DFT results

V_O with added F near the a-HfO2/a-InGaZnO4 interface, 0.8 Å deep in a-InGaZnO4, measured from interface 1
functional: r²SCAN
remark: one site in one model; a nearby site is lower; a lower state of another sort isn't counted; includes a wider rearrangement of the stack; a lower structure may be missing; not checked against measurements
binding energy (positive if bound) relative to interstitial F 5.0 Å into the amorphous InGaZnO4 (Fermi level at the VBM of amorphous InGaZnO4): 0.75 eV
binding energy (positive if bound) relative to interstitial F 5.0 Å into the amorphous InGaZnO4 (Fermi level at mid-gap of amorphous InGaZnO4): 0.75 eV
binding energy (positive if bound) relative to interstitial F 5.0 Å into the amorphous InGaZnO4 (Fermi level at the CBM of amorphous InGaZnO4): 0.75 eV